Computed values

a-Sc$_{0.5}$Y$_{0.5}$O$_{1.09}$N$_{0.27}$/4H-SiC / r2SCAN with hybrid band edges (remark: a learned potential made the glass; this method failed a lab check: barrier for electrons) / conduction-edge offset (barrier for electrons): 0.0280 eV
P4$_2$/mnm SnO$_2$(110) on a Cmc2$_1$ Ag$_2$GeS$_3$(110) substrate, lattice match 2 / r2SCAN+rVV10 with HSE06 band edges / valence-band offset (SnO$_2$ minus Ag$_2$GeS$_3$): -2.53 eV / conduction-band offset (SnO$_2$ minus Ag$_2$GeS$_3$): -1.30 eV
Fm-3m CaS(100) on P4/nmm CaHI(001) / r2SCAN+rVV10 with HSE06 band edges / valence-band offset (CaS minus CaHI): 1.51 eV / conduction-band offset (CaS minus CaHI): 0.987 eV
Pnma PbCl$_2$(101)/R$\bar{3}$m RbYS$_2$(10$\bar{1}$4) interface / r2SCAN+rVV10 / work per unit area to separate the interface into two free surfaces: 0.560 J/m² / minimum distance across the interface d$_{min}$: 2.71 Å / interface dipole Δ: 1.08 eV
Pbam Ru$_5$Si$_3$(010)/Fm$\bar{3}$m MgO(100) interface / r2SCAN+rVV10 / minimum distance across the interface d$_{min}$: 1.83 Å / interface dipole Δ: 1.84 eV
Pm$\bar{3}$m PrHg(110)/Pm$\bar{3}$m NdHg(110) interface / r2SCAN+rVV10 / work per unit area to separate the interface into two free surfaces: 1.96 J/m² / minimum distance across the interface d$_{min}$: 3.33 Å / work function difference (PrHg minus NdHg): -0.0543 eV
Fm$\bar{3}$m Xe(111) on a Pbam Ca$_2$SnO$_4$(010) substrate / r2SCAN+rVV10 with HSE06 band edges / valence-band offset (Xe minus Ca$_2$SnO$_4$): -2.03 eV / conduction-band offset (Xe minus Ca$_2$SnO$_4$): 0.463 eV
P$\bar{3}$m1 HfS$_2$(0001)/P2$_1$/m HfSe$_3$(001) interface / r2SCAN+rVV10 / work per unit area to separate the interface into two free surfaces: 0.263 J/m² / minimum distance across the interface d$_{min}$: 3.50 Å / interface dipole Δ: 0.101 eV
I4/mmm In(001)/Pm$\bar{3}$m BaSnO$_3$(100) interface / r2SCAN+rVV10 / minimum distance across the interface d$_{min}$: 2.30 Å / interface dipole Δ: 0.175 eV
Bi$_2$Te$_2$S/GeH van der Waals heterostructure / HSE06 with r2SCAN's spin-orbit shift / computed band gap E$_g$ of GeH: 1.95 eV
LaSi$_2$/AlP(001) interface / r²SCAN / specific interfacial energy: 0.381 J/m²
monolayer phosphorene on a TiN(110) electrode / r2SCAN+rVV10 (remark: the sheet didn't stay whole) / work of adhesion W$_{adh}$ for rigid separation: 1.81 J/m² / monolayer–substrate separation: 2.45 Å / contact work function: 3.06 eV / vacuum level (VL) shift due to the added sheet: 1.33 eV
Fm$\bar{3}$m Xe(110) on a F$\bar{4}$3m GaSb(110) substrate / r2SCAN+rVV10 with HSE06 band edges / valence-band offset (Xe minus GaSb): -3.76 eV / conduction-band offset (Xe minus GaSb): 2.60 eV
CdSe/Cd$_{0.25}$Mg$_{0.75}$Se on Zn$_{0.125}$Cd$_{0.875}$Se(001) / HSE06 + spin-orbit coupling / conduction-band offset (Cd$_{0.25}$Mg$_{0.75}$Se minus CdSe): 0.907 eV / valence-band offset (CdSe minus Cd$_{0.25}$Mg$_{0.75}$Se): 0.517 eV / computed band gap E$_g$ of CdSe: 1.37 eV / computed band gap E$_g$ of Cd$_{0.25}$Mg$_{0.75}$Se: 2.80 eV
La(001) on SrF$_2$(111) / r2SCAN+rVV10 with HSE06 band edges / n-SBH: 1.63 eV
In0.125Ga0.875As0.125Sb0.875/AlAs0.125Sb0.875 on GaSb(001) / HSE06 + spin-orbit coupling / conduction-band offset (AlAs$_{0.125}$Sb$_{0.875}$ minus In$_{0.125}$Ga$_{0.875}$As$_{0.125}$Sb$_{0.875}$): 0.626 eV / valence-band offset (In$_{0.125}$Ga$_{0.875}$As$_{0.125}$Sb$_{0.875}$ minus AlAs$_{0.125}$Sb$_{0.875}$): 0.478 eV / computed band gap E$_g$ of In$_{0.125}$Ga$_{0.875}$As$_{0.125}$Sb$_{0.875}$: 0.404 eV / computed band gap E$_g$ of AlAs$_{0.125}$Sb$_{0.875}$: 1.51 eV
W(110) on BeAl$_2$O$_4$(100) / r2SCAN+rVV10 (remark: this method failed a lab check: a work of adhesion's change between two substrates) / reversible work per unit area to separate the interface into two free surfaces: 1.87 J/m² / work of adhesion (lesser of the work of separation and twice the metal surface energy): 1.87 J/m² / contact angle θ: 121 °
Fm$\bar{3}$m Ir(100)/Fm$\bar{3}$m SrO(100) contact / r2SCAN+rVV10 with HSE06 band edges (remark: this method failed a lab check: a barrier's change between two metals on one substrate) / n-SBH: 2.85 eV / p-SBH: 1.92 eV
orthorhombic TeO$_3$ (Pnma, orthorhombic) / r²SCAN / high-frequency dielectric constant ε$_∞$ (r2SCAN): 4.45
Fm-3m CdF2(110) on F-43m GaP(110) / r2SCAN+rVV10 with HSE06 band edges / valence-band offset (CdF$_2$ minus GaP): -4.17 eV / conduction-band offset (CdF$_2$ minus GaP): -1.16 eV
monolayer Bi$_2$Se$_3$ on a TaS$_2$ electrode / r2SCAN+rVV10 / work of adhesion W$_{adh}$ for rigid separation: 0.269 J/m² / monolayer–substrate separation: 3.23 Å / contact work function: 6.13 eV / vacuum level (VL) shift due to the added sheet: -0.247 eV
P6$_3$/mmc Mg(0001)/Fd$\bar{3}$m Ge(111) interface / r2SCAN+rVV10 / minimum distance across the interface d$_{min}$: 2.69 Å / interface dipole Δ: -0.829 eV
Pt3Be on amorphous Al2O3 / r²SCAN (remark: a learned potential made the glass; this method failed a lab check: effective work function on HfO₂) / effective metal work function: 5.21 eV
tetragonal ordered ZnTe$_{0.125}$Se$_{0.25}$S$_{0.625}$ (I$\bar{4}$, tetragonal) / r²SCAN / high-frequency dielectric constant ε$_∞$ (r2SCAN): 6.01